DFT results

PdPt3Ni4Si8 (space group Pm), at 20 GPa by DFT (PBEsol) => volume 12.3 Å³/atom